First-principles data

formula & space group & case & functional & distance from the Cl atom to its nearest neighbour, Zn (charge 0) [Å] \\
\hline
MgZnSe2 & P-4m2 & interstitial Cl, an ordered alloy & r2SCAN+rVV10 & 2.42 \\